First-principles data

HSE06 gives ordered PtSe0.5S0.5 [No. 115] a calculated least direct gap of 1.53 eV, a density of 10.37 g/cm³ and an energy above competing phases of 16 meV/atom.